r2SCAN+rVV10 run on Sr9MgSi10P20 (space group I-4, tetragonal) finished: total magnetic moment per atom = 0.0 μB/atom
r2SCAN+rVV10 run on RbLaSe2 (space group R-3m, rhombohedral) finished: total magnetic moment per atom = 0.0 μB/atom
r²SCAN run on KBrF4 (space group I4/mcm, tetragonal) finished: total magnetic moment per atom = 0.0 μB/atom
r2SCAN+rVV10 run on LuB2C2 (space group P4/mbm) finished: total magnetic moment per atom = 0.0 μB/atom
r2SCAN+rVV10 run on CsVOF4 (space group P4, tetragonal) finished: total magnetic moment per atom = 0.0 μB/atom
r2SCAN+rVV10 run on Cs2SeBr6 (space group Fm-3m, cubic) finished: total magnetic moment per atom = 0.0 μB/atom
r2SCAN+rVV10 run on CsSrGaH6 (space group F-43m, cubic) finished: total magnetic moment per atom = 0.0 μB/atom
r²SCAN run on YGaO3 (space group P63/mmc) finished: total magnetic moment per atom = 0.0 μB/atom
r²SCAN run on ThRuSn (space group Pnma, orthorhombic) finished: total magnetic moment per atom = 0.0 μB/atom
r²SCAN run on La4Pt2Au (space group I-42d, tetragonal) finished: total magnetic moment per atom = 0.0 μB/atom
r²SCAN run on CoNiBeSi (space group P42/mmc) finished: total magnetic moment per atom = 0.3 μB/atom
r²SCAN run on HfAlGe (space group Cmcm, orthorhombic) finished: total magnetic moment per atom = 0.0 μB/atom
r²SCAN run on NaSrPt2H6 (space group P4/mmm, tetragonal) finished: total magnetic moment per atom = 0.0 μB/atom
GGA-PBEsol run on La3PbO (space group Pm-3m, cubic) finished: total magnetic moment per atom = 0.0 μB/atom
r2SCAN+D4 run on GaHCl2 (space group C2/c) finished: total magnetic moment per atom = 0.0 μB/atom
r²SCAN run on CsRuBr3 (space group P6_3/mmc, hexagonal) finished: total magnetic moment per atom = 0.0 μB/atom
r²SCAN run on YAgSb2 (space group P4/nmm, tetragonal) finished: total magnetic moment per atom = 0.0 μB/atom
r²SCAN run on Li4TiAlB4 (space group R-3m, rhombohedral) finished: total magnetic moment per atom = 0.0 μB/atom
GGA-PBE run on La2Ir3Be (space group R-3m) finished: total magnetic moment per atom = 0.0 μB/atom
GGA-PBE run on Zr2TiSi (space group I-4, tetragonal) finished: total magnetic moment per atom = 0.0 μB/atom
r2SCAN+rVV10 run on BaSrPd (space group P2_13, cubic) finished: total magnetic moment per atom = 0.0 μB/atom
r2SCAN+rVV10 run on BaTi3O6 (space group C2/m, monoclinic) (remark: the magnetic order is undecided) finished: total magnetic moment per atom = 0.0 μB/atom
r²SCAN run on SiICl (space group C2/m, monoclinic) finished: total magnetic moment per atom = 0.0 μB/atom
r²SCAN run on KBaNbO4 (space group Cmc2_1, orthorhombic) finished: total magnetic moment per atom = 0.0 μB/atom
r2SCAN+rVV10 run on BiF4 (space group P4/nbm, tetragonal) finished: total magnetic moment per atom = 0.0 μB/atom
r2SCAN+rVV10 run on NaB3O5 (space group Cm, monoclinic) finished: total magnetic moment per atom = 0.0 μB/atom
r²SCAN run on CsIrH3 (space group P6_3/mmc, hexagonal) finished: total magnetic moment per atom = 0.0 μB/atom
vdW-DF-cx run on LiPtH (space group P4/mmm, tetragonal) finished: total magnetic moment per atom = 0.0 μB/atom
r2SCAN+rVV10 run on LiCaBi2I (space group P4/nmm, tetragonal) finished: total magnetic moment per atom = 0.0 μB/atom
GGA-PBE run on CePdZnIn (space group F-43m, cubic) finished: total magnetic moment per atom = 0.0 μB/atom
r²SCAN run on LaAcO2Te (space group P4/mmm, tetragonal) finished: total magnetic moment per atom = 0.0 μB/atom
HSE run on BaTlPbH (space group P3m1, trigonal) finished: total magnetic moment per atom = 0.0 μB/atom